DFT results

r²SCAN gives the 13 non-hydroxyl O atoms (those within 4 Å of the defect) at interstitial H (charge +1; as a hydroxyl; nearest metals Ga at 2.6 Å, In at 2.6 Å, In at 2.8 Å, In at 3.0 Å and In at 3.3 Å) in amorphous mixed oxide of indium, gallium and zinc in the atomic proportions 4:1:1 (remark: not checked against measurements; a learned potential made the glass; the structure isn't a minimum in HSE06; includes a lasting rearrangement of the glass; without the cell's charged background, about 0.2 eV higher per unit of positive charge) an initial-state ⟨EB(defect) − EB(no defect)⟩ for the O 1s level of the same atoms of 0.21 eV.

LAK on r2SCAN geometries gives an In atom (bonded to 6 O; 3.96 Å from the defect) at interstitial H (charge +1; as a hydroxyl; nearest metals Zn at 2.5 Å, In at 2.6 Å, Zn at 2.7 Å, Ga at 2.9 Å and Zn at 2.9 Å) in amorphous mixed oxide of indium, gallium and zinc in the atomic proportions 2:1:1 (remark: such values missed their lab check, which had only other elements; a learned potential made the glass; includes a lasting rearrangement of the glass) a ¹¹⁵In nuclear quadrupole coupling constant (C_Q) of 37 MHz.

RPBE gives P diffusion in bulk fcc Rh (remark: the same calculation in r2SCAN missed its lab check) an activation energy for migration of the P–vacancy pair on Rh sites of 0.65 eV and a migration barrier of the P interstitial or interstitialcy of 1.97 eV.

PBEsol gives an isolated Os adatom on a 1T-PtSe2 monolayer (remark: the same calculation in r2SCAN+rVV10 missed its lab check on barriers; the adatom is metastable, as it's lower once it enters or rearranges the surface; it may sink or react before it hops; assumes that the spin changes freely along the path; functionals disagree on its spin) a lowest-barrier direction's hop activation energy of 1.293 eV.

harmonic transition-state theory on r2SCAN+rVV10//rev-vdW-DF2 gives the splitting of surface-bound N2H4 into 2 surface-bound NH2 fragments on ruthenium(0001) with a pre-existing oxygen coverage of 5.9 atoms per nm² (lateral cell area: 1.02 nm²) (remark: the same calculation in rev-vdW-DF2 missed its lab check on clean surfaces' barriers; any barrier to entering the layer is left out) a log10(sr) at 300 °C, with sr the reactive sticking coefficient without blocking by the layer of 0.0.

HSE06-D3(BJ)//r2SCAN+rVV10 with a ωB97M-V cluster correction predicts that the etch step F(g) → F (on the site's neighbour Si), with the surface's Si-Si (the named bond) parted (the first reaction of F• near the Si-Si chain bond of (*Si)(*SiH)SiF2; once the site has reacted with 1 HF) on Si(110), with one H on each top Si atom (1.25 nm² cell) (remark: not checked against measurements) has an E(product) − E(separated reactants) of -3.08 eV.

r2SCAN on r2SCAN+rVV10 geometries predicts that a C atom (bonded to 2 H, N and C; C-N 1.48 Å, C-C 1.52 Å) of intact adsorbed Hf(NEtMe)4 on fluorinated monoclinic HfO2(-111) surface (18.3 F/nm²) (coverage 0.76 × 10¹⁴ cm⁻²) (remark: the surface is metastable, as it has a lower form; a bond of the surface opens) has a Bader charge on C in the ground state of 0.33 e, a q_Bader(C) with the core hole (hole charge included) of -0.78 e and a Bader electrons gained by the adsorbate upon core-hole creation (overestimates the charge transfer) of 0.12.

DD-PBE0 on HSE06 geometries gives Os on Al's site in wurtzite AlN (P63mc) (charge +3, spin 1, about C3v symmetry, nucleus: Al with 4 N at 1.85 to 2.00 Å, 3.21 Å from the atom with the most spin, mean of 6 alike) (remark: the isotropic part lacks core polarization) a ²⁷Al Fermi contact coupling A_iso of 6.02 MHz and a ²⁷Al dipolar hyperfine coupling b (A∥ = a_iso + 2b) of 1.39 MHz.